DFT results

WCoP (No. 62) by PBEsol => lattice parameter a 5.737 Å, lattice parameter b 3.711 Å, lattice parameter c 6.685 Å, ρ_calc 12.78 g/cm³, average nearest-neighbour interatomic distance 2.236 Å, shortest bond length from Co to its first coordination sphere 2.169 Å
Pb3ZrTi2O9 (Pm) by revPBE (remark: doubtful) => conduction-band effective mass 0.97 m₀